| crystal | symmetry | system | method | remark | result |
|---|---|---|---|---|---|
| monoclinic Ti-Al compound TiAl6 | C2/m, no. 12 | - | HSE | - | density of states within about 0.2 eV of the Fermi energy 0.503 states/eV per atom |
| Au5Cu | P-62m | - | HSE | - | density of states within about 0.2 eV of the Fermi energy 0.250 states/eV per atom |
| tetragonal Zr-V-Bi compound ZrVBi | I4/mmm, no. 139 | - | r²SCAN | - | density of states within about 0.2 eV of the Fermi energy 0.457 states/eV per atom; degree of spin polarisation around E_F -37.09 %; maximum local spin moment 0.901 μB |
| orthorhombic Ag4Si (silver silicide) | Cmmm, no. 65 | - | GGA-PBEsol | - | density of states within about 0.2 eV of the Fermi energy 0.333 states/eV per atom; G_Hill 33.11 GPa; isotropic Young's modulus in the Voigt–Reuss–Hill (VRH) scheme 90.16 GPa; isotropically averaged Drude plasma energy 7.246 eV; direction-averaged ρλ 9.985 10⁻¹⁶ Ω m²; VRH Poisson's ratio 0.361 |
| HfNbSi | Ima2 | on the lattice of HfWSi | DFT-LDA | - | density of states within about 0.2 eV of the Fermi energy 0.561 states/eV per atom |
| monoclinic PbSn2ZnTe4 (lead tin zinc telluride) | C2/m, no. 12 | cell parameters taken from CdSn2ZnTe4 | HSE | - | density of states within about 0.2 eV of the Fermi energy 0.074 states/eV per atom |
| trigonal V4Ga2CN | P-3m1, no. 164 | - | LAK | doubtful: the average over energy may be far from the value at the Fermi level itself, and can even change the other way | density of states within about 0.2 eV of the Fermi energy 0.574 states/eV per atom |
| tetragonal LaCu2Ge2 (lanthanum copper germanide) | I4/mmm, no. 139 | - | PBEsol+SOC | - | density of states within about 0.2 eV of the Fermi energy 0.282 states/eV per atom |
| Sc2Ru2Al | Immm | - | GGA-PBEsol | - | density of states within about 0.2 eV of the Fermi energy 0.690 states/eV per atom; G_Hill 36.76 GPa; isotropic Young's modulus in the Voigt–Reuss–Hill (VRH) scheme 101.0 GPa; VRH Poisson's ratio 0.374; aggregate compressional wave velocity V_P 5.452 km s⁻¹; polycrystalline transverse sound velocity 2.443 km s⁻¹ |
| monoclinic Pd-Ag compound PdAg | C2/m, no. 12 | - | r²SCAN | - | density of states within about 0.2 eV of the Fermi energy 0.448 states/eV per atom; mean Fermi velocity ⟨v_F⟩ 5.275 10⁵ m/s |
| Hf3TiPd2 | P4mm | -2.4% biaxial strain in the (001) plane | TM | - | density of states within about 0.2 eV of the Fermi energy 0.709 states/eV per atom; mean in-plane stress σ_∥ (positive = tensile) -2.439 GPa |
| orthorhombic PtNiGeSi | Pmm2, no. 25 | - | DFT-LDA | - | density of states within about 0.2 eV of the Fermi energy 0.236 states/eV per atom; mean Fermi velocity ⟨v_F⟩ 6.391 10⁵ m/s |
| orthorhombic Hf2VSi2Ge | Cmmm, no. 65 | cell parameters taken from Ti2VSi2Ge | r2SCAN+rVV10 | - | density of states within about 0.2 eV of the Fermi energy 0.477 states/eV per atom |
| tetragonal Y-Sc-Cu compound YSc3Cu4 | P4/mmm, no. 123 | cell parameters taken from YSc3Pd4 | r²SCAN | - | density of states within about 0.2 eV of the Fermi energy 0.618 states/eV per atom |
| NbNiSn | F-43m | at 1.5 GPa | r²SCAN | - | density of states within about 0.2 eV of the Fermi energy 1.138 states/eV per atom; mean Fermi velocity ⟨v_F⟩ 2.419 10⁵ m/s |
| tetragonal Ir-Co-Ga compound Ir2CoGa | P4/mmm, no. 123 | - | HSE | not the ground state | density of states within about 0.2 eV of the Fermi energy 0.291 states/eV per atom; degree of spin polarisation around E_F -53.38 %; maximum local spin moment 2.478 μB |
| monoclinic Ta-Ti-Mo-Al compound TaTi2Mo3Al2 | C2, no. 5 | - | GGA-PBEsol | - | density of states within about 0.2 eV of the Fermi energy 1.152 states/eV per atom; G_Hill 69.27 GPa; isotropic Young's modulus in the Voigt–Reuss–Hill (VRH) scheme 184.6 GPa; VRH Poisson's ratio 0.333; aggregate compressional wave velocity V_P 5.785 km s⁻¹; polycrystalline transverse sound velocity 2.898 km s⁻¹ |
| tetragonal Hf2TaCN2 | I4/mmm, no. 139 | - | r2SCAN-L | - | density of states within about 0.2 eV of the Fermi energy 0.267 states/eV per atom |
| monoclinic Sr2Hg4AlInSi2 | C2, no. 5 | - | DFT-LDA | - | density of states within about 0.2 eV of the Fermi energy 0.261 states/eV per atom |
| SrAu2Si2 | I4/mmm | - | HSE12s | - | density of states within about 0.2 eV of the Fermi energy 0.262 states/eV per atom |
| tetragonal Ba-La-Zn compound BaLa3Zn2 | P4mm, no. 99 | - | PBEsol+SOC | doubtful | density of states within about 0.2 eV of the Fermi energy 0.987 states/eV per atom |
| tetragonal Pd-Au-Zn compound Pd2AuZn3 | P4/mmm, no. 123 | (001) biaxial strain, ε = +1% | r²SCAN | - | density of states within about 0.2 eV of the Fermi energy 0.303 states/eV per atom; E_strain 0.937 meV atom⁻¹; mean in-plane stress σ_∥ (positive = tensile) 0.975 GPa |
| W4PdSi5 | P4/mmm | - | vdW-DF-C09 | - | density of states within about 0.2 eV of the Fermi energy 0.686 states/eV per atom |
| orthorhombic palladium monotelluride | Cmcm, no. 63 | - | HSE | - | density of states within about 0.2 eV of the Fermi energy 0.324 states/eV per atom; mean Fermi velocity ⟨v_F⟩ 6.761 10⁵ m/s |